{"compound": "yttrium ruthenium silicide (YRuSi₃)", "space_group": "#107", "method": "DFT-r2SCAN", "formation energy [eV per atom]": -0.69}
{"compound": "zirconium tin oxide (Zr₃SnO)", "space_group": "#63", "method": "the Boltzmann equation for a metal (r2SCAN, scaled by Ziman's formula, with PBEsol's spin-orbit correction)", "phonon-limited resistivity at 77 K by Ziman's formula in r2SCAN, with any correction for spin-orbit coupling [μΩ cm]": 11.33}
{"compound": "iron nickel boride (FeNiB₂)", "space_group": "#26", "method": "DFT-r2SCAN", "magnetic moment [μB per atom]": 0.00}
{"compound": "manganese beryllium boride (MnBe₂B₂)", "space_group": "#12", "method": "DFT-r2SCAN", "magnetic moment [μB per atom]": 0.00}
{"compound": "Cs-Ag compound Cs₇Ag₃", "space_group": "#164", "system": "spin-orbit: if heavy", "method": "DFT-r2SCAN", "logarithmic mean energy of the phonons that couple in r2SCAN, with any correction for spin-orbit coupling [meV]": 3.1, "product of λ and the phonons' mean square energy in r2SCAN, with any correction for spin-orbit coupling [meV²]": 4}
{"compound": "Bi₂Ni₂Zr₂KSb", "space_group": "#156", "method": "DFT-r2SCAN", "volume [Å³ per atom]": 25.1}
{"compound": "WZr₂SiS₈", "space_group": "#149", "method": "r2SCAN+rVV10", "calculated band gap [eV]": 0.00}
{"compound": "FeCrF6", "space_group": "R-3", "system": "temperature: 300", "method": "r2SCAN+U", "remark": "without scattering by spins", "lattice thermal conductivity in its best direction at 300 K by the Boltzmann equation in r2SCAN+U [W/(m K)]": 13.81, "mean lattice thermal conductivity with one isotope of each element at 300 K by the Boltzmann equation in r2SCAN+U [W/(m K)]": 10.51, "lattice thermal conductivity along a at 300 K by the Boltzmann equation in r2SCAN+U [W/(m K)]": 8.85, "lattice thermal conductivity along b at 300 K by the Boltzmann equation in r2SCAN+U [W/(m K)]": 8.85, "lattice thermal conductivity along c at 300 K by the Boltzmann equation in r2SCAN+U [W/(m K)]": 13.81}
{"compound": "dysprosium iron boride (DyFeB₄)", "space_group": "#123", "method": "DFT-r2SCAN", "bulk modulus [GPa]": 200}
{"compound": "Ga₃AsS₃", "space_group": "#31", "method": "r2SCAN+rVV10", "formation energy [eV per atom]": -0.69}
{"compound": "AlB2-type tantalum diboride", "method": "G0W0@r2SCAN", "lifetime of electrons at 2 eV by G0W0 [fs]": 9.4, "inelastic mean free path of electrons at 2 eV by G0W0 [nm]": 9.1, "inelastic mean free path of electrons at 5 eV by G0W0 [nm]": 2.1, "lifetime of holes at 2 eV by G0W0 [fs]": 13.0, "inelastic mean free path of holes at 2 eV by G0W0 [nm]": 11.8}
{"compound": "Ag2Ni3Mn3FePd(PO4)6", "space_group": "C2", "method": "r2SCAN+U", "bulk modulus [GPa]": 130}
{"compound": "Th₈Al₁₂La₆CaNaSi₁₂O₂₀ (0001)", "space_group": "#166", "method": "DFT-r2SCAN", "surface energy [J/m²]": 0.69}
{"compound": "Na4Al3Ge3O12Br", "space_group": "P-43n", "method": "DFT-r2SCAN", "bulk modulus [GPa]": 57}
{"compound": "Heusler SnMnCo₂ (331)", "method": "DFT-r2SCAN", "surface energy [J/m²]": 1.96}
{"compound": "Ti-W-Re compound TiWRe₂", "space_group": "#225", "method": "DFT-r2SCAN", "shear modulus [GPa]": 160, "Young's modulus [GPa]": 408}
{"compound": "rubidium copper selenide (Rb₄Cu₇Se₇)", "space_group": "#20", "method": "r2SCAN+rVV10", "magnetic moment [μB per atom]": 0.00}
{"compound": "Al₃SiCN₃ (11-20)", "space_group": "#156", "method": "DFT-r2SCAN", "ionization energy [eV]": 5.19}
{"compound": "barium lead manganese oxide (Ba₇PbMn₆O₂₀)", "space_group": "#8", "method": "DFT-r2SCAN", "density [g/cm³]": 6.38, "energy above competing phases [meV/atom]": 25, "cohesive energy [eV/atom]": 5.28}
{"compound": "gadolinium pyrosilicate", "space_group": "#227", "method": "HSE06, on the structure from r2SCAN, of the electrons alone, at long wavelengths", "birefringence": 0.000, "refractive index": 1.956}
{"compound": "Fe-Pt compound Fe₃Pt₇", "space_group": "#12", "method": "DFT-r2SCAN", "density [g/cm³]": 17.46, "energy above competing phases [meV/atom]": 40, "cohesive energy [eV/atom]": 5.64, "states at Fermi level [per eV per atom]": 0.54}
{"compound": "lanthanum yttrium oxide (La₂YO₄)", "space_group": "#227", "method": "DFT-r2SCAN", "density [g/cm³]": 5.67, "energy above competing phases [meV/atom]": 215, "cohesive energy [eV/atom]": 6.69, "states at Fermi level [per eV per atom]": 0.25}
{"compound": "lutetium indium sulfide (LuInS₂)", "space_group": "#166", "method": "r2SCAN+rVV10", "volume [Å³ per atom]": 24.1}
{"compound": "manganese iron germanide (Mn₄FeGe₃)", "space_group": "#162", "system": "(2-1-12) face", "method": "DFT-r2SCAN", "work function [eV]": 4.30}